First-principles data

When the Pt3Ir/a-HfO2 interface is calculated with r²SCAN (remark: a learned potential made the glass; this method failed a lab check: effective work function on HfO₂), the effective work function (EWF) is 5.00 eV.